First-principles data

Crystal  System  Functional  Remark  Result
polar orthorhombic (Pca21) ZrO2 with Ca on 3.12% of the cation sites and compensating vacancies on 1.56% of the O sites  (001) film at -1% biaxial strain, one quasi-random Zr31CaO63 cell, uniform polarization reversal through the tetragonal structure  HSE06 on r2SCAN+rVV10 geometries  not checked against measurements  activation barrier for ferroelectric switching 31.9 meV per formula unit
ZrO2:(Y,F) in the polar Pca2₁ phase, 3.12% cation-site Y and 1.56% anion-site F  cell relaxed to zero stress, single Zr31YO63F SQS, all units switched together through Pbcm, oxygen penetrating the cation planes  HSE06 on r2SCAN+rVV10 geometries  not checked against measurements  activation barrier for ferroelectric switching 161.0 meV per formula unit
wurtzite GaN with 25% Lu on the cation sublattice  zero stress, single Ga36Lu12N48 SQS, lowest-energy unconstrained switching path found, 48 f.u. reversed  PBEsol  not checked against measurements  activation barrier for ferroelectric switching 83.0 meV per formula unit
polar orthorhombic (Pca21) ZrO2 with Ce on 6.25% of the cation sites  uniform switching through the tetragonal structure, (111) film, ε_biax = -1%, one quasirandom Zr30Ce2O64 cell  HSE06 on r2SCAN+rVV10 geometries  not checked against measurements  activation barrier for ferroelectric switching 32.9 meV per formula unit
polar orthorhombic (Pca21) HfO2 with Ti on 12.5% of the cation sites  stress-free cell, one SQS of composition Hf28Ti4O64, uniform +P to -P reversal, polar ↔ spacer layers  LDA  not checked against measurements  activation barrier for ferroelectric switching 95.3 meV per formula unit; energy offset of the reversed-polarization state from the starting state, without dopant migration 0.2 meV per formula unit; Ps = ΔP/2 along the c axis 58.4 μC/cm²
polar orthorhombic HfO2 whose cation sites are 12.5% Gd and 6.25% Ti, with 3.12% of the O sites vacant to compensate  zero stress, single Hf26Gd4Ti2O62 SQS, lowest-energy unconstrained switching path found, 32 f.u. reversed  LDA  not checked against measurements; the polar phase is strongly distorted  activation barrier for ferroelectric switching 57.9 meV per formula unit
Pca2₁ ZrO2 with 12.5% Al on cation sites, compensated by vacancies on 3.12% of O sites  cell relaxed to zero stress, single Zr28Al4O62 SQS, all units switched together through Pbcm, oxygen penetrating the cation planes  LDA  not checked against measurements; the polar phase is strongly distorted  activation barrier for ferroelectric switching 148.2 meV per formula unit; energy offset of the reversed-polarization state from the starting state, without dopant migration 25.7 meV per formula unit; Ps = ΔP/2 along the c axis 79.2 μC/cm²
Pca2₁ ZrO2 with 6.25% Al on cation sites, compensated by vacancies on 1.56% of O sites  uniform switching through the tetragonal structure, (001) film, ε_biax = -3%, one quasirandom Zr30Al2O63 cell  LDA  not checked against measurements  activation barrier for ferroelectric switching 54.7 meV per formula unit; energy offset of the reversed-polarization state from the starting state, without dopant migration 45.7 meV per formula unit; Ps = ΔP/2 along the c axis 52.6 μC/cm²
ZrO2:(Y,F) in the polar Pca2₁ phase, 6.25% cation-site Y and 3.12% anion-site F  stress-free cell, one SQS of composition Zr30Y2O62F2, uniform +P to -P reversal, polar ↔ spacer layers  LDA  not checked against measurements  activation barrier for ferroelectric switching 55.6 meV per formula unit; energy offset of the reversed-polarization state from the starting state, without dopant migration 36.8 meV per formula unit; Ps = ΔP/2 along the c axis 53.2 μC/cm²
Pca2₁ Hf0.5Zr0.5O2 with 6.25% Gd on cation sites, compensated by vacancies on 1.56% of O sites  Hf15Zr15Gd2O63 SQS (one configuration), (001) film strained biaxially by -2%, collective polarization reversal with role reversal of polar and spacer layers  LDA  not checked against measurements  activation barrier for ferroelectric switching 43.3 meV per formula unit; energy offset of the reversed-polarization state from the starting state, without dopant migration 26.2 meV per formula unit; Ps = ΔP/2 along the c axis 55.5 μC/cm²
layered Sr-doped Pca2₁ ZrO2, Sr on 6.25% of cation sites filling adjacent cation planes ⊥ b in turn, with compensating vacancies on 3.12% of O sites  stress: 0, cell: Zr30Sr2O62, polarization reversal path: lowest found without constraints, formula units switched: 32  r²SCAN  not checked against measurements  activation barrier for ferroelectric switching 51.3 meV per formula unit
HfO2:(La,F) in the polar Pca2₁ phase, 12.5% cation-site La and 6.25% anion-site F  zero stress, single Hf28La4O60F4 SQS, lowest-energy unconstrained switching path found, 32 f.u. reversed  r²SCAN  not checked against measurements  activation barrier for ferroelectric switching 46.9 meV per formula unit
wurtzite GaN with 16.7% Dy on the cation sublattice  zero stress, single Ga40Dy8N48 SQS, lowest-energy unconstrained switching path found, 48 f.u. reversed  PBEsol  not checked against measurements  activation barrier for ferroelectric switching 87.4 meV per formula unit
wurtzite AlN with 33.3% Gd on the cation sublattice  ε = -1% (biaxial), (0001) film, Al32Gd16N48 SQS supercell, collective wurtzite-to-wurtzite inversion via the layered-hexagonal geometry  r²SCAN  not checked against measurements  activation barrier for ferroelectric switching 415.5 meV per formula unit; energy offset of the reversed-polarization state from the starting state, without dopant migration 3.6 meV per formula unit
Pca2₁ ZrO2 with 6.25% Gd on cation sites, compensated by vacancies on 1.56% of O sites  uniform switching through the tetragonal structure, (001) film, ε_biax = 0%, one quasirandom Zr30Gd2O63 cell  HSE06 on r2SCAN+rVV10 geometries  not checked against measurements  activation barrier for ferroelectric switching 27.2 meV per formula unit
polar orthorhombic (Pca21) ZrO2 with Al on 3.12% of the cation sites, Sc on 3.12% of the cation sites and compensating vacancies on 1.56% of the O sites  stress-free, one quasi-random Zr30AlScO63 cell, lowest unconstrained path found for polarization reversal in 32 formula units  HSE06 on r2SCAN+rVV10 geometries  not checked against measurements  activation barrier for ferroelectric switching 27.8 meV per formula unit
Hf0.5Zr0.5O2 in the polar orthorhombic Pca2_1 structure doped with Si at 3.12% of cation sites and containing uncompensated O vacancies at 1.56% of O sites  zero stress, single Zr16Hf15SiO63 SQS, homogeneous polarization switching via the tetragonal phase  PBEsol  not checked against measurements  activation barrier for ferroelectric switching 39.9 meV per formula unit; energy offset of the reversed-polarization state from the starting state, without dopant migration 14.0 meV per formula unit; Ps = ΔP/2 along the c axis 50.2 μC/cm²
polar o-phase Hf0.5Zr0.5O2 (Pca2_1) doped with Sc on 6.25% of cation sites, with 1.56% of the O sites vacant for charge compensation and a further 1.56% vacant uncompensated  zero stress, single Hf15Zr15Sc2O62 SQS, homogeneous polarization switching via the tetragonal phase  LDA  not checked against measurements  activation barrier for ferroelectric switching 34.9 meV per formula unit; energy offset of the reversed-polarization state from the starting state, without dopant migration 4.3 meV per formula unit; Ps = ΔP/2 along the c axis 52.2 μC/cm²
wurtzite ZnO with Sr on 25% of the cation sites  stress-free, one quasi-random Zn36Sr12O48 cell, lowest unconstrained path found for polarization reversal in 48 formula units  r²SCAN  not checked against measurements  activation barrier for ferroelectric switching 32.7 meV per formula unit
polar orthorhombic Hf0.5Zr0.5O2 whose cation sites are 3.12% Y and 3.12% Gd, with 1.56% of the O sites vacant to compensate  stress-free cell, one SQS of composition Hf15Zr15YGdO63, uniform +P to -P reversal, polar ↔ spacer layers  PBEsol  not checked against measurements  activation barrier for ferroelectric switching 46.0 meV per formula unit; energy offset of the reversed-polarization state from the starting state, without dopant migration 16.8 meV per formula unit; Ps = ΔP/2 along the c axis 48.9 μC/cm²
polar orthorhombic (Pca21) HfO2  (011) film at +3% biaxial strain, uniform polarization reversal with oxygen crossing the cation planes, through Pbcm  r²SCAN  not checked against measurements  activation barrier for ferroelectric switching 178.8 meV per formula unit; Ps = ΔP/2 along the c axis 77.3 μC/cm²
polar orthorhombic ZrO2 whose cation sites are 3.12% Ga and 3.12% Sc, with 1.56% of the O sites vacant to compensate  cell relaxed to zero stress, single Zr30GaScO63 SQS, all units switched together through Pbcm, oxygen penetrating the cation planes  PBEsol  not checked against measurements  activation barrier for ferroelectric switching 122.9 meV per formula unit; energy offset of the reversed-polarization state from the starting state, without dopant migration 2.2 meV per formula unit; Ps = ΔP/2 along the c axis 67.5 μC/cm²
polar orthorhombic (Pca21) Hf0.5Zr0.5O2 with Ce on 6.25% of the cation sites  (001) film at -1% biaxial strain, one quasi-random Hf15Zr15Ce2O64 cell, lowest unconstrained path found for polarization reversal in 32 formula units  r2SCAN+rVV10  not checked against measurements  activation barrier for ferroelectric switching 37.1 meV per formula unit
polar Pca2₁ ZrO2 with cation-site fractions of 3.12% In and 3.12% Nb  zero stress, single Zr30InNbO64 SQS, homogeneous polarization switching via the tetragonal phase  r²SCAN  not checked against measurements  activation barrier for ferroelectric switching 37.3 meV per formula unit; energy offset of the reversed-polarization state from the starting state, without dopant migration -0.8 meV per formula unit; Ps = ΔP/2 along the c axis 51.3 μC/cm²
polar orthorhombic (Pca21) HfO2 with Ca on 3.12% of the cation sites and compensating vacancies on 1.56% of the O sites  (111) film at +2% biaxial strain, one quasi-random Hf31CaO63 cell, lowest unconstrained path found for polarization reversal in 32 formula units  LDA  not checked against measurements; the path passes a structure below both polar states  activation barrier for ferroelectric switching 28.9 meV per formula unit
polar orthorhombic (Pca21) Hf0.5Zr0.5O2 with Ti on 6.25% of the cation sites  uniform switching through the tetragonal structure, (111) film, ε_biax = 0%, one quasirandom Hf15Zr15Ti2O64 cell  HSE06 on r2SCAN+rVV10 geometries  not checked against measurements  activation barrier for ferroelectric switching 49.8 meV per formula unit
polar orthorhombic (Pca21) Hf0.5Zr0.5O2 with Ge on 3.12% of the cation sites  zero stress, single Zr16Hf15GeO64 SQS, lowest-energy unconstrained switching path found, 32 f.u. reversed  HSE06 on r2SCAN+rVV10 geometries  not checked against measurements  activation barrier for ferroelectric switching 29.3 meV per formula unit
wurtzite GaN with 8.33% Gd on the cation sublattice  (0001) film, 0% biaxial strain, one Ga44Gd4N48 SQS, lowest-barrier unconstrained switching path found, 48 f.u.  PBEsol  not checked against measurements  activation barrier for ferroelectric switching 94.1 meV per formula unit
Pca2₁ HfO2 with 9.38% Ba on cation sites, compensated by vacancies on 4.69% of O sites  cell relaxed to zero stress, single Hf29Ba3O61 SQS, all units switched together through Pbcm, oxygen penetrating the cation planes  r²SCAN  not checked against measurements; a more distorted form of the stress-free polar phase is lower; includes an atom's hop to another site  activation barrier for ferroelectric switching 108.4 meV per formula unit; energy offset of the reversed-polarization state from the starting state, without dopant migration -66.6 meV per formula unit; Ps = ΔP/2 along the c axis 66.2 μC/cm²
wurtzite ZnO with 16.7% Mg on the cation sublattice  ε = -1% (biaxial), (0001) film, Zn40Mg8O48 SQS supercell, collective wurtzite-to-wurtzite inversion via the layered-hexagonal geometry  HSE06 on r2SCAN+rVV10 geometries  not checked against measurements  activation barrier for ferroelectric switching 315.5 meV per formula unit
wurtzite AlN with 50% Sc on the cation sublattice  (0001) film, -1% biaxial strain, one Al24Sc24N48 SQS, lowest-barrier unconstrained switching path found, 48 f.u.  r2SCAN+rVV10  not checked against measurements  activation barrier for ferroelectric switching 49.6 meV per formula unit
wurtzite AlN with 41.7% Sc on the cation sublattice  (0001) film, +1% biaxial strain, one Al28Sc20N48 SQS, lowest-barrier unconstrained switching path found, 48 f.u.  HSE06 on r2SCAN+rVV10 geometries  not checked against measurements  activation barrier for ferroelectric switching 43.3 meV per formula unit